Hf$_2$Pd$_3$Au (No. 99)
functional: r2SCAN
resistivity times mean free path along worst axis: 27.8 ×10⁻¹⁶ Ω m²

Li$_2$AgF$_4$ (No. 15)
functional: r2SCAN
mean Bader charge (Li): 0.91 e
mean Bader charge (Ag): 1.24 e
mean Bader charge (F): -0.77 e